Calculated properties

We ran an independent-particle absorption spectrum (r2SCAN, shifted to HSE06's gap) on Ba3Ge6O9N4 (space group P3) (gap: HSE06, wavelength: 589, thickness: 500) and found that its theoretical blueshift of the optical absorption onset from the electronic band gap is 0.53 eV, its refractive index at 589 nm is 1.86 and its birefringence at 589 nm is 0.011.
We ran r2SCAN meta-GGA on Mo2SbS2 (space group P21/m) and found that its √⟨v_F²⟩ is 3.74 10⁵ m/s, its a-axis plasma frequency is 1.40 eV, its plasma frequency for light polarized along b is 4.02 eV and its unscreened plasma frequency along c is 1.69 eV.
We ran HSE06 with spin-orbit coupling where it matters, at 300 K on Ag2InAlSe4 (space group I-4) and found that its n-type DOS effective mass m_d* at the HSE06 level is 0.14 m0.
We ran a fit to the RPA's screening (on r2SCAN's bands) on Lu2Zr2O7 (space group #12) and found that its screening wavenumber is 1.35 Å⁻¹.
When Bi3Mo2SbO12 (space group #1) is calculated with strained cells' levels (r2SCAN, without spin-orbit coupling), the CBM deformation potential E_def is 2.4 eV.
When Ba2Cr2Ti4O13 (space group C2/m) is calculated with r2SCAN+U with independent particles and r2SCAN+U's gap, the variation of the optical absorption onset with polarisation is 0.21 eV, the electronic contribution to the relative permittivity at the independent-particle level is 5.06, the abs. coeff. (589 nm) is 0.00 per μm and the theoretical maximum solar cell efficiency for a film 50 nm thick is 2.3 %.
When CuBe2GaS4 (space group #121) is calculated with HSE06 hybrid DFT, the theoretical smallest direct band-gap energy E_g,dir is 3.56 eV.
When the (110) face of PtBiSb (space group #198) is calculated with r2SCAN meta-GGA, the γ_surf is 0.86 J/m².
We ran r2SCAN meta-GGA on the (101) face of Ce3ZrO8 (space group #123) and found that its γ_surf is 0.97 J/m².
When the (013) surface of Sr5Rh14B10 (space group Fmmm) is calculated with r2SCAN meta-GGA, the γ_surf is 1.68 J/m².
When MgZrO3 (space group #161) is calculated with G0W0 from r2SCAN (with r2SCAN's spin-orbit coupling added), the theoretical smallest direct gap from G0W0 with spin-orbit coupling is 7.20 eV and the theoretical difference between the direct and fundamental band gaps (G0W0+SOC) is 0.00 eV.
When TiN (Fm-3m) is measured, the linear thermal expansion coefficient is 9.35 10⁻⁶/K (δ, 293 to 1273 K). We ran r2SCAN, quasi-harmonic to first order on rock-salt TiN (space group Fm-3m) and found that its direction-averaged linear expansion coefficient α_L(300 K) computed with the r2SCAN functional is 7.0 10⁻⁶/K, its r²SCAN mean coefficient of linear thermal expansion (CLTE) between 300 and 1000 K is 8.63 10⁻⁶/K, its mode-averaged Grüneisen parameter at 300 K calculated with the r²SCAN functional is 1.85 and its isochoric temperature derivative of pressure at 300 K from r2SCAN is 6.02 MPa/K.